Relaxed structures from a DFT study of interstitial Ag in Zn4SeS3 (P-43m)

They can include metastable forms and reference structures, such as a clean host or a free molecule. Learned potentials proposed many of the starting structures, and made any amorphous part.

A periodic cell (AgS18Se6Zn24, charge +3), relaxed in HSE06:
49
Lattice="-5.4591 -5.4591 5.4591 -5.4591 5.4591 5.4591 -5.4591 0 -10.9182" pbc="T T T"
S -8.165 -0.001 -8.209
Zn -6.852 1.342 -6.843
S -8.192 -2.646 -5.463
S -8.185 2.682 -5.456
Se -5.428 0.003 -5.448
Zn -9.522 1.34 -4.071
Zn -6.826 -1.345 -4.021
Zn -9.599 -3.821 -3.934
S -10.835 2.796 -2.809
S -11.001 -2.663 -2.654
S -5.456 -2.687 -2.708
S -8.209 -0.007 -2.706
S -2.665 -0.026 -2.7
S -5.364 2.618 -2.633
Zn -12.242 1.639 -1.531
Zn -6.821 -3.988 -1.373
Zn -9.521 -1.397 -1.391
Zn -4.034 -1.385 -1.386
Zn -6.869 1.357 -1.362
Zn -9.513 4.081 -1.39
S -8.211 -2.721 -0.001
Se -16.302 0.006 -0.032
Ag -13.649 -0.024 0.001
Se -10.992 0.024 0.027
Se -5.459 -0.04 -0.006
S -8.22 2.709 -0.03
Zn -9.453 -4.103 1.406
Zn -6.879 -1.383 1.385
Zn -1.403 -1.399 1.401
Zn -4.042 1.354 1.35
Zn -6.892 4.048 1.36
Zn -9.514 1.492 1.47
Zn -12.179 -1.61 1.569
S -5.542 2.613 2.627
S -5.461 -2.689 2.706
S -13.604 0.01 2.702
S -8.25 -0.021 2.695
Zn -4.194 3.841 3.895
Zn -6.854 -3.973 3.998
Zn -4.097 -1.343 4.015
Zn -9.482 -1.406 4.099
Zn -6.914 1.357 4.052
S -8.154 -2.748 5.484
Se -10.919 -0.015 5.455
Se -5.485 0.004 5.45
S -8.159 2.735 5.458
Zn -9.569 1.468 6.822
Zn -6.869 -1.373 6.85
S -8.23 0.021 8.215

A periodic cell (AgS18Se6Zn24, charge -2, net moment 1 μB), relaxed in HSE06 with forces of up to 0.16 eV/Å left:
49
Lattice="-5.4591 -5.4591 5.4591 -5.4591 5.4591 5.4591 -5.4591 0 -10.9182" pbc="T T T"
S -7.993 -0.435 -8.073
Zn -7.278 1.735 -7.265
Se -10.774 0.077 -5.581
Se -5.613 0.124 -5.635
S -8.166 -2.776 -5.393
S -8.022 2.716 -5.214
Zn -4.182 1.355 -4.161
Zn -12.161 3.878 -4.169
Zn -9.498 -4.133 -4.06
Zn -6.784 -1.358 -4.149
Zn -12.166 -1.218 -4.089
Zn -9.408 1.345 -4.037
S -2.838 -0.017 -2.883
S -10.822 -2.68 -2.815
S -8.13 -0.065 -2.734
S -13.562 0.112 -2.742
S -10.802 2.641 -2.73
Zn -6.857 -3.984 -1.412
Zn -14.672 -1.554 -1.409
Zn -9.485 -1.422 -1.409
Zn -4.087 -1.381 -1.435
Zn -6.841 1.372 -1.417
Zn -12.285 1.47 -1.38
Zn -9.595 4.13 -1.392
Se -16.172 -0.151 -0.07
S -8.238 2.721 -0.117
S -8.222 -2.752 0.014
Se -5.554 -0.059 -0.003
Se -10.911 -0.023 -0.02
Ag -3.086 0.355 0.548
Zn -9.505 1.41 1.325
Zn -6.984 4.093 1.262
Zn -6.863 -1.471 1.417
Zn -12.228 -1.353 1.536
Zn -3.525 2.433 2.039
S -8.202 0.007 2.642
S -10.906 2.718 2.66
S -5.707 2.886 2.701
S -5.551 -2.851 2.771
S -10.851 -2.739 2.79
S -13.618 0.017 2.791
Zn -4.079 -1.577 4.05
Zn -9.533 -1.278 4.043
Zn -6.858 1.37 3.97
Zn -6.939 -4.271 4.134
S -8.072 -2.418 5.368
Se -10.955 0.067 5.447
S -8.204 2.646 5.385
Zn -9.518 1.42 6.875

A periodic cell (AgS18Se6Zn24, charge +2, net moment 1 μB), relaxed in HSE06 with forces of up to 0.11 eV/Å left:
49
Lattice="-5.4591 -5.4591 5.4591 -5.4591 5.4591 5.4591 -5.4591 0 -10.9182" pbc="T T T"
Zn -6.866 1.354 -6.843
S -8.19 -2.682 -5.462
Se -5.442 0.003 -5.454
S -8.187 2.708 -5.459
Zn -9.508 1.353 -4.074
Zn -6.836 -1.364 -4.035
Zn -9.623 -3.865 -3.931
S -10.83 2.807 -2.815
S -5.462 -2.702 -2.718
S -8.199 -0.004 -2.715
S -2.689 -0.016 -2.709
S -11.005 -2.652 -2.649
S -5.37 2.63 -2.638
Zn -12.213 1.596 -1.532
Zn -6.828 -4.012 -1.379
Zn -9.506 -1.392 -1.386
Zn -4.048 -1.39 -1.394
Zn -6.868 1.36 -1.36
Zn -9.503 4.085 -1.384
S -8.199 -2.722 0.001
Se -16.339 0.012 -0.025
Ag -13.647 -0.016 -0.003
Se -10.954 0.018 0.02
Se -5.459 -0.031 -0.003
S -8.212 2.717 -0.019
Zn -9.466 -4.096 1.396
Zn -6.866 -1.389 1.394
Zn -1.413 -1.392 1.389
Zn -4.046 1.358 1.354
Zn -6.889 4.064 1.363
Zn -9.517 1.463 1.451
Zn -12.177 -1.572 1.557
S -5.543 2.626 2.635
S -5.454 -2.704 2.718
S -13.619 0.016 2.712
S -8.228 -0.015 2.705
S -2.716 -0.001 2.715
Zn -4.199 3.88 3.906
Zn -6.856 -4 4.011
Zn -4.083 -1.362 4.032
Zn -9.486 -1.394 4.097
Zn -6.907 1.361 4.062
S -8.163 -2.743 5.474
Se -10.919 -0.005 5.457
Se -5.473 0.004 5.455
S -8.173 2.735 5.457
Zn -6.877 -1.372 6.842
Zn -9.554 1.446 6.833
S -8.215 0.022 8.205

A periodic cell (AgS18Se6Zn24, charge +2, net moment 1 μB), relaxed in DD-RSH-CAM:
49
Lattice="-5.4591 -5.4591 5.4591 -5.4591 5.4591 5.4591 -5.4591 0 -10.9182" pbc="T T T"
S -8.171 -0.003 -8.204
Zn -6.863 1.353 -6.845
S -8.188 -2.673 -5.461
Se -5.441 0.007 -5.453
S -8.185 2.706 -5.458
Zn -9.512 1.352 -4.075
Zn -6.832 -1.361 -4.03
Zn -9.621 -3.857 -3.929
S -10.831 2.809 -2.814
S -5.458 -2.697 -2.715
S -8.204 -0.002 -2.716
S -2.677 -0.021 -2.707
S -11.002 -2.65 -2.647
S -5.374 2.624 -2.635
Zn -12.217 1.604 -1.535
Zn -6.822 -4.01 -1.377
Zn -9.506 -1.392 -1.383
Zn -4.041 -1.392 -1.394
Zn -6.869 1.351 -1.355
Zn -9.503 4.09 -1.388
S -8.207 -2.73 0.002
Se -16.336 0.018 -0.026
Ag -13.647 -0.011 -0.003
Se -10.959 0.026 0.021
Se -5.457 -0.042 0
S -8.217 2.715 -0.027
Zn -9.464 -4.103 1.407
Zn -6.876 -1.391 1.392
Zn -1.412 -1.394 1.386
Zn -4.044 1.351 1.352
Zn -6.888 4.057 1.358
Zn -9.518 1.468 1.454
Zn -12.179 -1.578 1.559
S -5.54 2.623 2.631
S -5.459 -2.696 2.712
S -13.617 0.025 2.708
S -8.238 -0.02 2.706
Zn -4.197 3.874 3.904
Zn -6.854 -3.993 4.007
Zn -4.085 -1.362 4.028
Zn -9.489 -1.402 4.099
Zn -6.909 1.357 4.052
S -8.158 -2.742 5.481
Se -10.917 -0.008 5.458
Se -5.476 0.004 5.452
S -8.168 2.729 5.455
Zn -6.874 -1.369 6.847
Zn -9.558 1.45 6.832
S -8.218 0.026 8.208

A periodic cell (AgS18Se6Zn24, charge +1), relaxed in DD-RSH-CAM:
49
Lattice="-5.4591 -5.4591 5.4591 -5.4591 5.4591 5.4591 -5.4591 0 -10.9182" pbc="T T T"
Zn -6.872 1.373 -6.847
S -8.187 -2.698 -5.462
Se -5.455 0.004 -5.458
S -8.188 2.723 -5.459
Zn -9.502 1.371 -4.072
Zn -6.84 -1.385 -4.045
Zn -9.644 -3.921 -3.945
S -10.847 2.81 -2.809
S -10.987 -2.651 -2.655
S -5.453 -2.716 -2.728
S -8.186 -0.002 -2.727
S -2.712 -0.013 -2.73
S -5.386 2.648 -2.652
Zn -12.189 1.537 -1.521
Zn -6.83 -4.03 -1.385
Zn -9.486 -1.387 -1.376
Zn -4.051 -1.397 -1.405
Zn -6.868 1.363 -1.363
Zn -9.499 4.087 -1.383
S -8.186 -2.731 0.006
Ag -13.645 -0.008 -0.005
Se -10.884 0.024 0.013
Se -5.459 -0.034 -0.002
S -8.198 2.726 -0.016
Zn -9.483 -4.09 1.389
Zn -6.864 -1.397 1.405
Zn -1.432 -1.385 1.375
Zn -9.501 1.433 1.432
Zn -4.049 1.362 1.361
Zn -6.88 4.07 1.364
Zn -12.173 -1.51 1.538
S -5.462 -2.717 2.726
S -13.631 0.027 2.743
S -8.207 -0.015 2.727
S -2.729 0 2.726
S -5.531 2.646 2.65
Zn -4.206 3.937 3.93
Zn -6.874 -4.028 4.024
Zn -4.077 -1.384 4.044
Zn -9.495 -1.392 4.095
Zn -6.894 1.367 4.068
Se -5.49 -5.435 5.444
S -8.176 -2.735 5.474
Se -10.917 0 5.457
Se -5.461 0.005 5.457
S -8.189 2.727 5.451
Zn -6.878 -1.371 6.841
Zn -9.545 1.428 6.843
S -8.204 0.025 8.174

A periodic cell (AgS18Se6Zn24, net moment 1 μB), relaxed in DD-RSH-CAM with forces of up to 0.12 eV/Å left:
49
Lattice="-5.4591 -5.4591 5.4591 -5.4591 5.4591 5.4591 -5.4591 0 -10.9182" pbc="T T T"
S -8.078 -0.12 -8.109
Zn -6.835 1.488 -6.872
Zn -9.532 -1.428 -6.842
S -8.189 -2.747 -5.464
Se -5.471 0.017 -5.483
S -8.19 2.766 -5.437
Zn -9.487 -4.063 -4.051
Zn -6.859 -1.398 -4.102
Zn -9.477 1.372 -4.093
Zn -12.278 -1.383 -4.003
Zn -12.221 3.92 -4.041
S -8.167 -0.01 -2.767
S -10.835 -2.712 -2.733
S -2.747 -0.012 -2.748
S -10.839 2.672 -2.717
Zn -4.185 -1.47 -1.509
Zn -6.861 1.426 -1.459
Zn -6.856 -4.071 -1.414
Zn -9.454 -1.394 -1.404
Zn -14.979 -1.344 -1.378
Zn -12.306 1.418 -1.4
Zn -9.518 4.083 -1.403
Se -5.572 -0.046 -0.093
S -8.183 -2.766 -0.008
Se -10.909 -0.023 -0.043
S -8.182 2.739 -0.043
Ag -3.108 0.361 0.338
Zn -9.493 1.376 1.319
Zn -6.877 4.079 1.345
Zn -9.527 -4.074 1.381
Zn -12.297 -1.382 1.396
Zn -6.871 -1.41 1.37
Zn -3.433 2.189 2.144
S -5.403 -2.701 2.647
S -10.95 2.651 2.626
S -10.906 -2.723 2.696
S -13.639 -0.012 2.724
S -8.19 0.003 2.679
S -5.562 2.806 2.77
Zn -6.759 -4.035 3.91
Zn -9.537 -1.372 3.999
Zn -6.868 1.361 4.032
S -8.068 -2.622 5.31
Se -10.9 0.007 5.44
Se -5.454 0.007 5.448
S -8.186 2.744 5.39
Se -5.48 -5.429 5.479
Zn -9.474 1.417 6.801
S -8.187 0.056 8.183

A periodic cell (AgS18Se6Zn24, charge -1), relaxed in DD-RSH-CAM with forces of up to 0.11 eV/Å left:
49
Lattice="-5.4591 -5.4591 5.4591 -5.4591 5.4591 5.4591 -5.4591 0 -10.9182" pbc="T T T"
Se -5.494 0.033 -10.881
S -8.102 -0.275 -8.101
Zn -6.969 1.63 -7.073
Zn -9.556 -1.487 -6.801
Se -5.553 0.086 -5.58
S -8.157 -2.761 -5.429
S -8.204 2.778 -5.368
Zn -6.825 -1.364 -4.123
Zn -9.503 1.329 -4.117
Zn -4.11 1.351 -4.131
Zn -12.251 3.893 -4.051
Zn -9.448 -4.095 -4.049
Zn -12.368 -1.557 -3.87
S -8.139 0.015 -2.783
S -2.77 -0.026 -2.8
S -10.67 -2.697 -2.704
S -13.639 0.122 -2.706
S -10.811 2.675 -2.737
Zn -4.134 -1.466 -1.51
Zn -6.857 1.455 -1.473
Zn -6.824 -4.058 -1.412
Zn -9.364 -1.369 -1.372
Zn -12.282 1.465 -1.41
Zn -9.548 4.119 -1.408
Zn -14.952 -1.307 -1.337
Se -5.62 -0.107 -0.152
Se -10.897 -0.025 -0.057
S -8.196 2.757 -0.066
S -8.156 -2.787 0.021
Ag -3.267 0.492 0.494
Zn -9.491 1.383 1.3
Zn -6.872 4.064 1.339
Zn -12.285 -1.386 1.403
Zn -6.86 -1.426 1.405
Zn -3.375 2.345 2.267
S -10.928 2.668 2.615
S -10.89 -2.728 2.678
S -5.414 -2.74 2.651
S -13.599 -0.016 2.744
S -8.175 0.028 2.654
S -5.592 2.83 2.804
Zn -6.792 -4.087 3.888
Zn -9.509 -1.372 3.958
Zn -6.832 1.331 4.051
S -8.063 -2.641 5.185
Se -10.877 -0.01 5.431
S -8.183 2.725 5.364
Se -5.515 -0.084 5.508
Zn -9.457 1.429 6.798

A periodic cell (AgS18Se6Zn24, charge +3), relaxed in DD-RSH-CAM:
49
Lattice="-5.4591 -5.4591 5.4591 -5.4591 5.4591 5.4591 -5.4591 0 -10.9182" pbc="T T T"
S -8.164 -0.003 -8.205
Zn -6.856 1.346 -6.839
S -8.192 -2.662 -5.462
S -8.183 2.7 -5.456
Se -5.431 0.006 -5.448
Zn -9.518 1.345 -4.077
Zn -6.828 -1.349 -4.025
Zn -9.607 -3.816 -3.921
S -10.825 2.808 -2.82
S -5.458 -2.687 -2.709
S -8.211 -0.007 -2.711
S -2.654 -0.031 -2.694
S -11.011 -2.652 -2.642
S -5.355 2.608 -2.624
Zn -12.236 1.645 -1.545
Zn -6.823 -3.986 -1.372
Zn -9.522 -1.39 -1.387
Zn -4.033 -1.389 -1.388
Zn -6.867 1.351 -1.362
Zn -9.512 4.092 -1.394
S -8.217 -2.723 0.001
Se -16.288 0.009 -0.035
Ag -13.648 -0.019 0
Se -11.007 0.027 0.028
Se -5.458 -0.048 -0.004
S -8.226 2.706 -0.04
Zn -9.45 -4.111 1.411
Zn -6.881 -1.387 1.387
Zn -1.4 -1.392 1.396
Zn -4.043 1.349 1.351
Zn -6.895 4.043 1.352
Zn -9.52 1.494 1.465
Zn -12.174 -1.616 1.578
S -5.553 2.603 2.618
S -5.46 -2.688 2.707
S -13.6 0.016 2.693
S -8.26 -0.026 2.69
Zn -4.197 3.834 3.886
Zn -6.848 -3.97 4.001
Zn -4.095 -1.348 4.02
Zn -6.918 1.349 4.049
Zn -9.479 -1.412 4.106
S -8.148 -2.751 5.492
Se -10.918 -0.016 5.456
Se -5.483 0.005 5.452
S -8.153 2.734 5.457
Zn -9.567 1.472 6.822
Zn -6.871 -1.364 6.854
S -8.236 0.024 8.224

A periodic cell (AgS18Se6Zn24, charge -2, net moment 1 μB), relaxed in DD-RSH-CAM:
49
Lattice="-5.4591 -5.4591 5.4591 -5.4591 5.4591 5.4591 -5.4591 0 -10.9182" pbc="T T T"
S -7.984 -0.445 -8.071
Zn -7.272 1.72 -7.248
Se -10.777 0.087 -5.578
Se -5.612 0.141 -5.644
S -8.168 -2.783 -5.388
S -8.014 2.718 -5.202
Zn -6.786 -1.35 -4.161
Zn -4.188 1.374 -4.168
Zn -12.148 3.869 -4.173
Zn -9.499 -4.136 -4.052
Zn -12.165 -1.224 -4.084
Zn -9.396 1.334 -4.033
S -2.854 -0.009 -2.891
S -10.827 -2.687 -2.807
S -8.119 -0.075 -2.722
S -13.566 0.109 -2.743
S -10.796 2.629 -2.734
Zn -6.849 -3.975 -1.415
Zn -14.666 -1.567 -1.407
Zn -9.492 -1.42 -1.407
Zn -4.093 -1.375 -1.432
Zn -6.846 1.384 -1.417
Zn -12.289 1.47 -1.381
Zn -9.604 4.136 -1.4
Se -16.16 -0.147 -0.074
S -8.248 2.731 -0.12
S -8.219 -2.745 0.005
Se -5.581 -0.055 0.01
Se -10.913 -0.021 -0.015
Ag -3.088 0.331 0.543
Zn -9.507 1.416 1.323
Zn -6.989 4.101 1.258
Zn -6.869 -1.478 1.43
Zn -12.222 -1.344 1.546
Zn -3.541 2.413 2.012
S -8.203 0.015 2.636
S -10.905 2.735 2.653
S -5.707 2.895 2.702
S -5.547 -2.853 2.778
S -10.85 -2.731 2.799
S -13.615 0.023 2.799
Zn -9.519 -1.279 4.043
Zn -6.861 1.369 3.97
Zn -6.934 -4.282 4.122
Zn -4.081 -1.575 4.058
S -8.054 -2.436 5.354
Se -10.948 0.059 5.442
S -8.208 2.646 5.386
Zn -9.518 1.419 6.875

A periodic cell (AgS18Se6Zn24, atomic moments summing to 0.6 μB), relaxed in r2SCAN with forces of up to 0.14 eV/Å left:
49
Lattice="-5.4591 -5.4591 5.4591 -5.4591 5.4591 5.4591 -5.4591 0 -10.9182" pbc="T T T"
Zn -6.901 1.417 -6.812
Se -10.925 -0.001 -5.449
Se -5.475 0.01 -5.437
S -8.199 2.724 -5.401
S -8.303 -2.607 -5.293
Zn -6.837 -1.363 -3.985
Zn -9.512 1.355 -4.03
Zn -9.6 -4.055 -3.932
S -10.812 2.808 -2.769
S -10.959 -2.72 -2.662
S -5.465 -2.726 -2.698
S -8.189 0.001 -2.67
S -2.746 -0.006 -2.725
S -5.445 2.665 -2.641
Zn -12.956 2.209 -2.165
Zn -6.849 -4.071 -1.382
Zn -9.509 -1.422 -1.371
Zn -4.084 -1.377 -1.393
Zn -6.885 1.386 -1.322
Zn -9.503 4.068 -1.33
Ag -13.24 0.396 -0.378
S -8.185 -2.761 0.006
Se -5.479 -0.018 0.046
Se -10.807 -0.065 0.104
S -8.19 2.738 0.058
Zn -9.52 -4.055 1.412
Zn -6.919 -1.399 1.414
Zn -1.417 -1.356 1.394
Zn -4.074 1.423 1.401
Zn -6.858 4.091 1.413
Zn -12.228 -1.462 1.496
Zn -9.513 1.413 1.462
S -5.533 -2.72 2.735
S -2.743 0.061 2.735
S -5.526 2.684 2.727
S -13.64 -0.015 2.767
S -8.198 -0.006 2.775
Zn -4.091 -1.393 4.008
Zn -6.891 -4.066 4.051
Zn -9.528 -1.394 4.09
Zn -6.893 1.381 4.095
Zn -4.148 3.943 4.058
Se -5.46 -5.436 5.448
S -8.197 2.767 5.429
S -8.193 -2.748 5.454
Se -10.905 0.022 5.481
Zn -6.842 -1.446 6.838
Zn -9.524 1.485 6.879
S -8.298 -0.143 8.096
